| crystal | case | method | remark | net N growth per cycle (400 °C) [atoms/nm²] | net Ta growth per cycle (400 °C) [atoms/nm²] |
|---|---|---|---|---|---|
| thermal ALD of TaN on N-terminated ε-TaN(10-11) from TaF5, then N2H4 | doses: 10 Pa for 2 s then 100 Pa for 10 s, with 5 s purges | a mean-field microkinetic model on rev-vdW-DF2 (worse than guessing on published processes) | this model missed its lab check; the model lacks some of a nitride's states, so a lack of growth may be false; by-products leave only because the model's crowding weakens their binding; self-limited growth; the amount may depend on the film's assumed reach | 0.32 | 0.28 |